DFT results

Mg4GaSn5 (P4/mmm), uniaxial [110] strain of +3% | LDA | DOS within ~0.2 eV of E_F 0.434 states/eV per atom
MoCo4Al5 (P4/mmm), +2.4% equibiaxial strain in (001), other strain components zero | r2SCAN | DOS within ~0.2 eV of E_F 0.619 states/eV per atom | strain energy per atom 18.46 meV per atom | avg. in-plane stress (+ = tension) 9.726 GPa
Hf3RhMn2Al3 (P-62m) | r2SCAN | DOS within ~0.2 eV of E_F 0.682 states/eV per atom | spin polarisation in the vicinity of the Fermi level -10.50 % | Hill shear modulus 43.65 GPa | isotropic Young's modulus in the Voigt–Reuss–Hill (VRH) scheme 117.1 GPa | C11 187.1 GPa | C12 72.36 GPa
Na2LiNiH6 (Fm-3m), at 6 GPa | r2SCAN+rVV10 | DOS within ~0.2 eV of E_F 0.248 states/eV per atom
Sr2RuPdZn (Imm2) | r2SCAN | DOS within ~0.2 eV of E_F 0.566 states/eV per atom
SrMgHg2In2 (P-3m1) | r2SCAN | DOS within ~0.2 eV of E_F 0.381 states/eV per atom
Mg3Y3RhAgZn (P-6) | HSE06 (remark: doubtful) | DOS within ~0.2 eV of E_F 0.603 states/eV per atom
carbon ditelluride (P6_3/mmc) | MS-PBEl | DOS within ~0.2 eV of E_F 0.502 states/eV per atom
Eu3SnZnTe5 (R3m) | vdW-DF2 | DOS within ~0.2 eV of E_F 1.347 states/eV per atom | spin polarisation in the vicinity of the Fermi level 88.60 % | largest on-site spin moment 6.597 Bohr magnetons
YWO4 (Cmmm), +3% biaxial strain in the (010) plane, other dimensions held | TASK | DOS within ~0.2 eV of E_F 0.419 states/eV per atom
Zr5Sn2C3 (R-3m), cell parameters taken from Zr5Zn2C3 | r2SCAN+SOC | DOS within ~0.2 eV of E_F 0.264 states/eV per atom
Au2CuSn (Fm-3m) | r2SCAN+rVV10 | DOS within ~0.2 eV of E_F 0.257 states/eV per atom | Fermi-surface average of v_F 9.832 10⁵ m/s
Zn2GaMg (Pmma), +1% uniaxial strain along [001] | PBEsol | DOS within ~0.2 eV of E_F 0.313 states/eV per atom | strain energy per atom 0.448 meV per atom | uniaxial normal stress (compression negative) 0.950 GPa
ScZr2Rh4Zn (R-3m) | rSCAN | DOS within ~0.2 eV of E_F 0.595 states/eV per atom
AgNi2InSb (P3m1) | r2SCAN | DOS within ~0.2 eV of E_F 0.343 states/eV per atom | Hill shear modulus 48.11 GPa | isotropic Young's modulus in the Voigt–Reuss–Hill (VRH) scheme 126.7 GPa | C11 187.6 GPa | C12 104.9 GPa | C13 72.19 GPa
AgSnBi2Te4 (P2/m) | r2SCAN-L | DOS within ~0.2 eV of E_F 0.635 states/eV per atom
Ni2InSn (Ama2), at 4 GPa | r2SCAN+SOC | DOS within ~0.2 eV of E_F 0.454 states/eV per atom
Y2ZnIn (Imm2) | AM05 | DOS within ~0.2 eV of E_F 0.841 states/eV per atom | Fermi-surface average of v_F 2.815 10⁵ m/s
HfPd2Cu (P4/mmm) | PBEsol | DOS within ~0.2 eV of E_F 0.311 states/eV per atom | Fermi-surface average of v_F 6.203 10⁵ m/s | total-energy difference E − E_I4/mmm 84.64 meV per atom
CoPtAs (F-43m) | r2SCAN | DOS within ~0.2 eV of E_F 0.559 states/eV per atom | Fermi-surface average of v_F 5.872 10⁵ m/s | spin polarisation in the vicinity of the Fermi level 6.62 % | Hill shear modulus 40.71 GPa | isotropic Young's modulus in the Voigt–Reuss–Hill (VRH) scheme 111.4 GPa | C44 43.67 GPa
Ba3Zn2Pb2Ge2 (Cm), cell parameters taken from Ba3Zn2Sn2Pb2 | PBEsol | DOS within ~0.2 eV of E_F 0.229 states/eV per atom
Cu5Zn4Ga (P4/mmm) | PBEsol | DOS within ~0.2 eV of E_F 0.234 states/eV per atom
TaAg3 (P4/nmm) | PBEsol | DOS within ~0.2 eV of E_F 0.442 states/eV per atom
VSeTe (P3m1) | LDA | DOS within ~0.2 eV of E_F 0.860 states/eV per atom | Fermi-surface average of v_F 2.812 10⁵ m/s | spin polarisation in the vicinity of the Fermi level 0.44 % | largest on-site spin moment 0.167 Bohr magnetons